Pb₃SnS₄ (0 1 0) (P2₁/m, no. 11), 10.3 Å thick; DFT-LDA; CBM depth below vacuum: 3.94 eV
SnZnSe2 (P63mc), sheet, 1 layer; HSE06+D3(BJ) (remark: doubtful); CBM depth below vacuum: 4.82 eV
Ca₂AsH (0 0 1) (P4/nmm, no. 129), 8.1 Å thick; DFT (PBEsol); CBM depth below vacuum: 1.56 eV
cubic K₂GeF₆ (1 1 0), 8.7 Å thick; r2SCAN meta-GGA; CBM depth below vacuum: 1.80 eV
Cs₂HfCl₄Br₂ (1 0 0) (C2/m, no. 12), 19.1 Å thick; r2SCAN+SOC; CBM depth below vacuum: 2.27 eV
SnGe₂Se₂Te (0 1 0) (Cmc2₁, no. 36), 9.1 Å thick; r2SCAN meta-GGA; CBM depth below vacuum: 3.76 eV
RbLiWO₄ (1 0 0) (I4̄, no. 82), 5.8 Å thick; DFT (PBEsol); CBM depth below vacuum: 1.67 eV
HgTeCl (P1̄, no. 2), two-dimensional (2D) nanosheet, 2L; r2SCAN+D3(BJ); CBM depth below vacuum: 4.33 eV
Zn3SeTe2 (P63mc), (10-10) surface, 7.2 Å film; HSE06 hybrid DFT; CBM depth below vacuum: 3.35 eV
PtSiS (1 0 0) (Pca2₁, no. 29), 8.6 Å thick; WC; CBM depth below vacuum: 4.81 eV
BSe, sheet; HSE06 hybrid DFT; CBM depth below vacuum: 2.38 eV
Ni₂PtF₈, (001) surface slab, ~8 Å thick, indexed on the ordered crystal's axes, outermost F replaced by Br; DFT (PBEsol); CBM depth below vacuum: 5.27 eV